BaTeSe (Imm2), neutral Se vacancy (next to 2 Te), 36-atom cell
functional: r2SCAN+D4
mean density of states in a window of roughly ±0.4 eV centred on E_F: 0.148 states/eV per atom